Relaxed structures from a DFT study of these cases:
- the reaction Si* + CH3SH(g) → Si(SCH3)* + H* (on O) at a top Si atom (originally bonded to 4 O) on amorphous SiO2 with 1.4 free OH per nm²
- a top Si atom (originally bonded to 4 O) carrying 1 SCH3 (the surface has 1 H on its O atoms) on amorphous SiO2 with 1.4 free OH per nm²

They can include metastable forms and reference structures, such as a clean host or a free molecule. Learned potentials proposed many of the starting structures, and made any amorphous part.

A slab (CH12O58SSi29), relaxed in r2SCAN+rVV10 with the first 34 atoms held:
101
Lattice="12.0481 0 0 -0.1842 12.0409 0 0 0 30" pbc="T T F"
H 6.495 8.504 6
H 1.397 2.37 6.221
H 5.891 4.253 6.189
H 11.44 11.547 6.235
O 0.269 11.591 6.618
O 0.771 2.226 6.933
O 8.161 3.645 7.092
H 10.633 4.226 7.212
Si 6.606 3.958 7.436
Si 6.571 8.685 7.449
Si 0.771 0.764 7.654
O 7.192 10.182 7.744
H 2.94 4.14 7.884
Si 9.444 3.98 8.027
O 5.941 2.668 8.148
O 7.549 7.546 8.092
O 5.076 8.57 8.086
O 2.237 0.405 8.21
O 6.488 5.182 8.481
O 9.145 0.083 8.704
O 11.695 0.874 8.784
O 9.067 5.368 8.81
O 3.884 10.753 8.875
O 9.703 2.679 8.951
Si 7.654 6.183 8.968
Si 7.948 10.878 9.001
Si 3.326 0.06 9.346
Si 10.2 1.178 9.301
Si 4.285 9.267 9.312
O 8.806 9.659 9.647
O 2.968 8.441 9.835
O 6.863 11.426 10.101
O 5.329 9.28 10.562
O 2.308 11.819 10.685
Si 3.03 4.293 9.378
O 4.463 1.15 9.639
Si 5.362 2.47 9.626
O 3 5.878 9.618
O 4.423 3.718 10.015
O 1.823 3.585 10.206
O 6.693 2.354 10.548
O 7.324 6.417 10.532
Si 2.813 7.07 10.671
O 10.402 1.072 10.879
Si 9.133 9.454 11.263
O 1.383 6.915 11.431
O 9.116 3.203 11.594
O 11.78 3.245 11.702
O 4.069 7.133 11.707
O 10.581 10.025 11.675
Si 7.072 11.544 11.698
Si 7.703 2.456 11.773
Si 1.358 3.359 11.756
O 8.973 7.927 11.775
Si 10.483 2.328 11.902
Si 5.015 8.441 11.949
Si 7.644 7.007 12.004
O 7.998 10.297 12.073
Si 2.005 0.298 12.156
O 8.173 0.861 12.165
O 1.977 1.935 12.247
O 6.421 7.934 12.525
O 0.335 11.783 12.491
O 1.796 4.676 12.646
O 5.769 11.837 12.599
Si 1.126 6.184 12.876
O 4.239 9.439 12.919
O 6.909 3.008 13.024
Si 11.285 10.691 12.998
O 7.795 5.835 13.096
O 2.887 11.761 13.226
O 10.376 1.653 13.346
O 11.672 5.851 13.404
O 0.056 9.507 13.753
Si 9.151 0.572 13.921
O 1.665 7.302 13.945
O 10.068 11.353 13.892
Si 3.61 10.502 13.951
Si 6.024 12.017 14.256
H 11.368 2.71 14.4
O 7.61 11.649 14.381
Si 7.159 2.623 14.593
O 11.92 3.482 14.621
O 9.582 4.768 14.576
Si 8.079 5.349 14.621
Si 1.203 8.738 14.638
Si 11.176 4.916 14.665
O 8.573 1.868 14.835
O 2.504 9.7 14.796
O 6.003 1.494 14.857
O 4.849 11.079 14.861
O 7.16 4.115 15.232
O 7.892 6.645 15.562
O 0.687 8.516 16.139
H 1.894 5.841 16.174
H 0.099 7.754 16.306
H 7.794 6.527 16.508
S 11.545 5.726 16.597
H 1.372 4.197 16.659
C 1.251 5.263 16.835
H 1.49 5.504 17.868

A slab (CH12O58SSi29), relaxed in r2SCAN+rVV10 with the first 34 atoms held:
101
Lattice="12.0481 0 0 -0.1842 12.0409 0 0 0 30" pbc="T T F"
H 6.495 8.504 6
H 1.397 2.37 6.221
H 5.891 4.253 6.189
H 11.44 11.547 6.235
O 0.269 11.591 6.618
O 0.771 2.226 6.933
O 8.161 3.645 7.092
H 10.633 4.226 7.212
Si 6.606 3.958 7.436
Si 6.571 8.685 7.449
Si 0.771 0.764 7.654
O 7.192 10.182 7.744
H 2.94 4.14 7.884
Si 9.444 3.98 8.027
O 5.941 2.668 8.148
O 7.549 7.546 8.092
O 5.076 8.57 8.086
O 2.237 0.405 8.21
O 6.488 5.182 8.481
O 9.145 0.083 8.704
O 11.695 0.874 8.784
O 9.067 5.368 8.81
O 3.884 10.753 8.875
O 9.703 2.679 8.951
Si 7.654 6.183 8.968
Si 7.948 10.878 9.001
Si 3.326 0.06 9.346
Si 10.2 1.178 9.301
Si 4.285 9.267 9.312
O 8.806 9.659 9.647
O 2.968 8.441 9.835
O 6.863 11.426 10.101
O 5.329 9.28 10.562
O 2.308 11.819 10.685
Si 2.965 4.312 9.373
Si 5.331 2.519 9.629
O 2.96 5.897 9.622
O 4.469 1.159 9.653
O 4.347 3.735 9.989
O 1.763 3.626 10.233
O 7.34 6.417 10.533
O 6.59 2.639 10.634
Si 2.819 7.082 10.686
O 10.451 1.064 10.862
Si 9.135 9.501 11.286
O 1.406 6.932 11.474
O 9.156 3.223 11.578
O 4.082 7.154 11.716
Si 7.09 11.607 11.677
Si 7.719 2.5 11.753
O 11.788 3.149 11.793
Si 1.339 3.339 11.783
O 8.993 7.959 11.773
O 10.556 10.081 11.812
O 8.113 0.929 11.861
Si 10.454 2.279 11.93
Si 7.7 6.993 11.991
Si 5.059 8.44 11.952
O 7.986 10.334 12.084
Si 2.048 0.294 12.174
O 2.032 1.935 12.255
O 6.456 7.89 12.542
O 0.391 11.772 12.577
O 1.694 4.659 12.718
O 5.833 11.893 12.665
Si 1.111 6.203 12.908
O 4.375 9.453 12.975
O 7.907 5.812 13.079
Si 11.373 10.66 13.114
O 7.155 2.938 13.176
O 2.961 11.754 13.221
O 10.275 1.428 13.275
O 11.596 6.049 13.357
O 0.185 9.447 13.76
O 1.736 7.246 14.005
Si 3.71 10.527 13.974
Si 9.373 0.461 14.223
O 10.603 3.807 14.202
O 10.284 11.258 14.23
Si 6.317 0.038 14.291
O 7.742 11.684 14.355
Si 10.898 5.334 14.645
Si 7.464 2.608 14.732
Si 7.947 5.616 14.711
Si 1.321 8.704 14.676
H 10.166 3.169 14.786
O 2.615 9.688 14.81
O 4.939 11.149 14.893
O 6.259 1.515 15.014
H 6.645 7.401 14.971
O 9.485 5.992 15.107
O 8.848 1.792 15.151
O 7.592 4.117 15.314
O 6.894 6.598 15.434
O 0.77 8.498 16.17
S 0.194 5.39 16.291
H 0.474 7.607 16.418
H 10.859 3.625 17.237
C 11.137 4.635 17.535
H 10.25 5.245 17.682
H 11.708 4.585 18.459

A slab (CH12O58SSi29), relaxed in r2SCAN+rVV10 with the first 34 atoms held:
101
Lattice="12.0481 0 0 -0.1842 12.0409 0 0 0 30" pbc="T T F"
H 6.495 8.504 6
H 1.397 2.37 6.221
H 5.891 4.253 6.189
H 11.44 11.547 6.235
O 0.269 11.591 6.618
O 0.771 2.226 6.933
O 8.161 3.645 7.092
H 10.633 4.226 7.212
Si 6.606 3.958 7.436
Si 6.571 8.685 7.449
Si 0.771 0.764 7.654
O 7.192 10.182 7.744
H 2.94 4.14 7.884
Si 9.444 3.98 8.027
O 5.941 2.668 8.148
O 7.549 7.546 8.092
O 5.076 8.57 8.086
O 2.237 0.405 8.21
O 6.488 5.182 8.481
O 9.145 0.083 8.704
O 11.695 0.874 8.784
O 9.067 5.368 8.81
O 3.884 10.753 8.875
O 9.703 2.679 8.951
Si 7.654 6.183 8.968
Si 7.948 10.878 9.001
Si 3.326 0.06 9.346
Si 10.2 1.178 9.301
Si 4.285 9.267 9.312
O 8.806 9.659 9.647
O 2.968 8.441 9.835
O 6.863 11.426 10.101
O 5.329 9.28 10.562
O 2.308 11.819 10.685
Si 2.943 4.312 9.372
O 4.468 1.156 9.649
Si 5.32 2.521 9.628
O 2.955 5.899 9.606
O 4.318 3.722 9.989
O 1.723 3.66 10.24
O 7.318 6.413 10.53
O 6.561 2.64 10.652
Si 2.817 7.079 10.674
O 10.476 1.098 10.873
Si 9.128 9.479 11.291
O 1.394 6.95 11.444
O 9.125 3.254 11.527
Si 7.714 2.488 11.744
O 4.079 7.137 11.705
Si 7.104 11.599 11.671
O 8.136 0.92 11.815
Si 1.313 3.38 11.798
O 8.975 7.929 11.75
O 10.548 10.066 11.838
Si 10.424 2.329 11.917
O 11.756 3.215 11.873
Si 5.046 8.432 11.94
Si 7.663 6.982 12
O 7.981 10.316 12.08
Si 2.034 0.327 12.159
O 2.026 1.971 12.241
O 6.442 7.914 12.537
O 0.347 11.86 12.511
O 5.828 11.885 12.634
O 1.661 4.705 12.727
Si 1.052 6.24 12.874
O 4.297 9.454 12.913
O 7.801 5.784 13.08
Si 11.362 10.739 13.094
O 7.192 2.867 13.193
O 2.91 11.756 13.238
O 10.193 1.642 13.341
O 11.523 6.119 13.258
O 0.291 9.615 13.758
Si 3.718 10.534 13.945
O 1.672 7.304 13.97
Si 9.354 0.57 14.249
O 10.305 11.401 14.196
Si 6.319 0.01 14.258
O 7.753 11.705 14.302
Si 1.365 8.773 14.625
Si 7.947 5.402 14.679
Si 10.738 6.248 14.698
Si 7.382 2.548 14.774
O 9.552 5.154 14.833
S 9.822 8.183 14.768
O 2.685 9.687 14.864
O 4.964 11.094 14.858
O 6.171 1.457 14.999
O 8.752 1.77 15.252
O 7.279 4.051 15.337
H 7.393 7.444 15.253
O 7.237 6.55 15.574
O 11.722 5.983 15.95
O 0.826 8.476 16.147
H 0.235 6.728 16.215
C 9.636 8.401 16.571
H 8.99 9.268 16.701
H 1.321 8.924 16.836
H 9.168 7.531 17.026
H 10.606 8.597 17.018

A slab (CH12O58SSi29), relaxed in r2SCAN+rVV10 with the first 34 atoms held:
101
Lattice="12.0481 0 0 -0.1842 12.0409 0 0 0 30" pbc="T T F"
H 6.495 8.504 6
H 1.397 2.37 6.221
H 5.891 4.253 6.189
H 11.44 11.547 6.235
O 0.269 11.591 6.618
O 0.771 2.226 6.933
O 8.161 3.645 7.092
H 10.633 4.226 7.212
Si 6.606 3.958 7.436
Si 6.571 8.685 7.449
Si 0.771 0.764 7.654
O 7.192 10.182 7.744
H 2.94 4.14 7.884
Si 9.444 3.98 8.027
O 5.941 2.668 8.148
O 7.549 7.546 8.092
O 5.076 8.57 8.086
O 2.237 0.405 8.21
O 6.488 5.182 8.481
O 9.145 0.083 8.704
O 11.695 0.874 8.784
O 9.067 5.368 8.81
O 3.884 10.753 8.875
O 9.703 2.679 8.951
Si 7.654 6.183 8.968
Si 7.948 10.878 9.001
Si 3.326 0.06 9.346
Si 10.2 1.178 9.301
Si 4.285 9.267 9.312
O 8.806 9.659 9.647
O 2.968 8.441 9.835
O 6.863 11.426 10.101
O 5.329 9.28 10.562
O 2.308 11.819 10.685
Si 2.939 4.315 9.373
O 4.468 1.157 9.649
Si 5.318 2.522 9.628
O 2.951 5.901 9.608
O 4.315 3.723 9.988
O 1.72 3.668 10.248
O 7.328 6.422 10.529
O 6.558 2.645 10.654
Si 2.815 7.081 10.677
O 10.481 1.099 10.872
Si 9.124 9.485 11.291
O 1.393 6.954 11.449
O 9.123 3.254 11.529
Si 7.712 2.486 11.744
O 4.08 7.137 11.704
Si 7.1 11.602 11.671
O 8.138 0.92 11.806
Si 1.306 3.386 11.804
O 8.979 7.941 11.779
O 10.543 10.078 11.829
Si 10.422 2.328 11.918
O 11.749 3.222 11.879
Si 5.047 8.432 11.941
Si 7.671 6.984 11.999
O 7.974 10.316 12.08
Si 2.042 0.33 12.161
O 2.019 1.975 12.242
O 6.442 7.902 12.541
O 0.361 11.848 12.522
O 5.827 11.895 12.634
O 1.64 4.712 12.739
Si 1.066 6.26 12.892
O 4.311 9.458 12.914
O 7.833 5.781 13.069
Si 11.365 10.735 13.089
O 7.194 2.861 13.196
O 2.927 11.765 13.232
O 10.193 1.635 13.34
O 11.533 6.197 13.305
O 0.246 9.569 13.747
Si 3.716 10.533 13.946
O 1.733 7.307 13.97
Si 9.355 0.562 14.25
O 10.304 11.39 14.19
Si 6.316 0.009 14.26
O 7.751 11.705 14.296
Si 1.358 8.768 14.63
Si 7.951 5.396 14.666
Si 7.388 2.539 14.777
Si 10.79 6.208 14.77
O 2.668 9.692 14.84
O 9.556 5.169 14.857
O 4.965 11.091 14.858
O 6.174 1.455 15.004
H 7.281 7.438 15.188
S 9.911 8.141 15.152
O 8.758 1.763 15.253
O 7.296 4.047 15.334
O 7.199 6.543 15.527
O 11.823 5.797 15.947
O 0.789 8.485 16.13
H 0.422 6.476 16.186
H 11.893 8.697 16.177
C 9.57 7.916 16.943
H 8.854 7.116 17.103
H 9.143 8.857 17.285
H 10.488 7.711 17.49

A slab (CH12O58SSi29), relaxed in r2SCAN+rVV10 with the first 34 atoms held:
101
Lattice="12.0481 0 0 -0.1842 12.0409 0 0 0 30" pbc="T T F"
H 6.495 8.504 6
H 1.397 2.37 6.221
H 5.891 4.253 6.189
H 11.44 11.547 6.235
O 0.269 11.591 6.618
O 0.771 2.226 6.933
O 8.161 3.645 7.092
H 10.633 4.226 7.212
Si 6.606 3.958 7.436
Si 6.571 8.685 7.449
Si 0.771 0.764 7.654
O 7.192 10.182 7.744
H 2.94 4.14 7.884
Si 9.444 3.98 8.027
O 5.941 2.668 8.148
O 7.549 7.546 8.092
O 5.076 8.57 8.086
O 2.237 0.405 8.21
O 6.488 5.182 8.481
O 9.145 0.083 8.704
O 11.695 0.874 8.784
O 9.067 5.368 8.81
O 3.884 10.753 8.875
O 9.703 2.679 8.951
Si 7.654 6.183 8.968
Si 7.948 10.878 9.001
Si 3.326 0.06 9.346
Si 10.2 1.178 9.301
Si 4.285 9.267 9.312
O 8.806 9.659 9.647
O 2.968 8.441 9.835
O 6.863 11.426 10.101
O 5.329 9.28 10.562
O 2.308 11.819 10.685
Si 3.035 4.292 9.375
O 4.465 1.144 9.64
Si 5.365 2.465 9.625
O 3.048 5.882 9.584
O 4.415 3.703 10.021
O 1.814 3.624 10.222
O 6.696 2.356 10.537
O 7.307 6.423 10.525
Si 2.839 7.057 10.648
O 10.404 1.083 10.88
Si 9.125 9.441 11.267
O 1.402 6.874 11.376
O 9.104 3.202 11.61
O 11.768 3.236 11.748
O 4.081 7.123 11.696
O 10.576 10.004 11.699
Si 7.071 11.54 11.698
Si 7.694 2.448 11.774
Si 1.335 3.359 11.758
O 8.96 7.913 11.778
Si 10.464 2.323 11.934
Si 5.017 8.437 11.944
Si 7.627 6.993 12.005
O 7.995 10.291 12.074
Si 1.995 0.295 12.153
O 8.159 0.855 12.153
O 1.971 1.935 12.246
O 6.421 7.943 12.53
O 0.325 11.778 12.484
O 5.763 11.818 12.603
O 1.713 4.661 12.7
Si 1.073 6.192 12.824
O 4.218 9.431 12.904
O 6.876 2.978 13.017
Si 11.266 10.703 13.009
O 7.743 5.803 13.08
O 11.555 5.992 13.192
O 2.863 11.747 13.237
O 10.356 1.633 13.359
O 0.051 9.548 13.81
Si 9.154 0.581 13.942
O 1.643 7.318 13.879
Si 3.618 10.496 13.944
O 10.06 11.343 13.92
Si 6.025 12.009 14.256
O 7.61 11.647 14.384
Si 7.136 2.615 14.589
O 9.568 4.92 14.611
Si 8 5.372 14.643
Si 1.225 8.739 14.584
Si 10.879 5.862 14.688
O 8.551 1.87 14.848
H 0.973 3.146 14.835
O 2.528 9.672 14.809
O 5.985 1.479 14.859
O 4.85 11.063 14.859
O 7.128 4.102 15.216
O 10.34 7.312 15.201
H 11.293 2.998 15.278
C 0.23 3.316 15.611
O 7.67 6.585 15.648
H 10.991 7.885 15.641
H 8.376 7.242 15.704
S 0.207 5.082 16.093
O 0.59 8.432 16.061
H 0.507 2.761 16.504
H 1.065 7.814 16.624

A slab (CH12O58SSi29), relaxed in r2SCAN+rVV10 with the first 34 atoms held:
101
Lattice="12.0481 0 0 -0.1842 12.0409 0 0 0 30" pbc="T T F"
H 6.495 8.504 6
H 1.397 2.37 6.221
H 5.891 4.253 6.189
H 11.44 11.547 6.235
O 0.269 11.591 6.618
O 0.771 2.226 6.933
O 8.161 3.645 7.092
H 10.633 4.226 7.212
Si 6.606 3.958 7.436
Si 6.571 8.685 7.449
Si 0.771 0.764 7.654
O 7.192 10.182 7.744
H 2.94 4.14 7.884
Si 9.444 3.98 8.027
O 5.941 2.668 8.148
O 7.549 7.546 8.092
O 5.076 8.57 8.086
O 2.237 0.405 8.21
O 6.488 5.182 8.481
O 9.145 0.083 8.704
O 11.695 0.874 8.784
O 9.067 5.368 8.81
O 3.884 10.753 8.875
O 9.703 2.679 8.951
Si 7.654 6.183 8.968
Si 7.948 10.878 9.001
Si 3.326 0.06 9.346
Si 10.2 1.178 9.301
Si 4.285 9.267 9.312
O 8.806 9.659 9.647
O 2.968 8.441 9.835
O 6.863 11.426 10.101
O 5.329 9.28 10.562
O 2.308 11.819 10.685
Si 3.035 4.292 9.375
O 4.465 1.144 9.64
Si 5.365 2.465 9.625
O 3.047 5.881 9.584
O 4.415 3.703 10.021
O 1.814 3.623 10.222
O 6.697 2.357 10.537
O 7.307 6.423 10.525
Si 2.839 7.057 10.648
O 10.402 1.083 10.88
Si 9.125 9.441 11.267
O 1.403 6.875 11.377
O 9.104 3.201 11.612
O 11.768 3.234 11.747
O 4.082 7.123 11.696
O 10.576 10.004 11.7
Si 7.071 11.54 11.698
Si 7.694 2.448 11.774
Si 1.335 3.358 11.757
O 8.96 7.913 11.777
Si 10.464 2.321 11.935
Si 5.018 8.437 11.944
Si 7.628 6.993 12.004
O 7.995 10.292 12.074
Si 1.996 0.295 12.153
O 8.158 0.855 12.153
O 1.972 1.935 12.246
O 6.421 7.943 12.53
O 0.325 11.778 12.484
O 5.764 11.816 12.603
O 1.71 4.66 12.7
Si 1.072 6.191 12.824
O 4.219 9.43 12.904
O 6.875 2.978 13.017
Si 11.266 10.703 13.01
O 7.744 5.803 13.08
O 11.551 5.996 13.186
O 2.863 11.745 13.237
O 10.357 1.631 13.36
O 0.052 9.547 13.81
Si 9.155 0.579 13.944
O 1.641 7.316 13.881
Si 3.619 10.495 13.945
O 10.061 11.342 13.923
Si 6.026 12.009 14.257
O 7.611 11.647 14.385
Si 7.137 2.615 14.588
O 9.568 4.922 14.614
Si 8 5.373 14.643
Si 1.225 8.738 14.584
Si 10.879 5.864 14.683
O 8.552 1.871 14.848
H 0.752 3.083 14.78
O 2.529 9.671 14.81
O 5.985 1.479 14.859
O 4.851 11.063 14.86
O 7.129 4.103 15.216
O 10.342 7.315 15.196
H 11.155 2.996 15.474
O 7.671 6.586 15.648
H 10.992 7.884 15.644
C 0.136 3.297 15.652
H 8.378 7.243 15.703
S 0.216 5.074 16.076
O 0.589 8.432 16.061
H 0.534 2.763 16.512
H 1.073 7.831 16.635

A slab (CH12O58SSi29), relaxed in r2SCAN+rVV10 with the first 34 atoms held:
101
Lattice="12.0481 0 0 -0.1842 12.0409 0 0 0 30" pbc="T T F"
H 6.495 8.504 6
H 1.397 2.37 6.221
H 5.891 4.253 6.189
H 11.44 11.547 6.235
O 0.269 11.591 6.618
O 0.771 2.226 6.933
O 8.161 3.645 7.092
H 10.633 4.226 7.212
Si 6.606 3.958 7.436
Si 6.571 8.685 7.449
Si 0.771 0.764 7.654
O 7.192 10.182 7.744
H 2.94 4.14 7.884
Si 9.444 3.98 8.027
O 5.941 2.668 8.148
O 7.549 7.546 8.092
O 5.076 8.57 8.086
O 2.237 0.405 8.21
O 6.488 5.182 8.481
O 9.145 0.083 8.704
O 11.695 0.874 8.784
O 9.067 5.368 8.81
O 3.884 10.753 8.875
O 9.703 2.679 8.951
Si 7.654 6.183 8.968
Si 7.948 10.878 9.001
Si 3.326 0.06 9.346
Si 10.2 1.178 9.301
Si 4.285 9.267 9.312
O 8.806 9.659 9.647
O 2.968 8.441 9.835
O 6.863 11.426 10.101
O 5.329 9.28 10.562
O 2.308 11.819 10.685
Si 3.035 4.29 9.375
O 4.467 1.143 9.639
Si 5.365 2.464 9.625
O 3.054 5.88 9.581
O 4.415 3.701 10.022
O 1.813 3.622 10.221
O 6.698 2.353 10.535
O 7.318 6.428 10.528
Si 2.848 7.055 10.645
O 10.401 1.079 10.881
Si 9.123 9.448 11.265
O 1.414 6.878 11.373
O 9.1 3.199 11.616
O 11.761 3.232 11.742
O 4.092 7.119 11.692
O 10.574 10.011 11.697
Si 7.066 11.54 11.699
Si 7.689 2.447 11.776
Si 1.329 3.357 11.757
O 8.966 7.922 11.796
Si 10.46 2.318 11.937
Si 5.017 8.439 11.946
Si 7.63 6.998 12.008
O 7.992 10.293 12.074
Si 2.004 0.291 12.158
O 8.155 0.855 12.158
O 1.953 1.929 12.243
O 6.424 7.948 12.531
O 0.351 11.736 12.519
O 5.759 11.814 12.602
O 1.702 4.66 12.695
Si 1.061 6.19 12.811
O 4.216 9.426 12.907
O 6.866 2.984 13.014
Si 11.26 10.691 13.021
O 7.755 5.817 13.091
O 11.519 5.983 13.095
O 2.896 11.768 13.226
O 10.356 1.623 13.36
O -0.039 9.478 13.835
Si 9.145 0.579 13.941
O 1.567 7.31 13.894
Si 3.605 10.494 13.941
O 10.047 11.336 13.921
Si 6.014 12.003 14.259
H 10.609 8.082 14.437
O 7.602 11.646 14.387
Si 7.124 2.615 14.585
O 9.565 4.918 14.63
Si 10.883 5.85 14.604
Si 7.997 5.373 14.652
Si 1.19 8.724 14.651
O 8.542 1.874 14.838
O 2.477 9.695 14.765
O 5.976 1.477 14.855
H 0.398 2.941 14.875
O 4.843 11.053 14.859
O 10.413 7.365 15.057
O 7.123 4.103 15.215
O 7.664 6.575 15.671
H 8.313 7.285 15.706
H 10.906 3.086 15.761
C 11.97 3.303 15.785
S 0.221 5.097 15.998
O 0.752 8.476 16.179
H -0.098 8.056 16.337
H 0.383 2.823 16.645
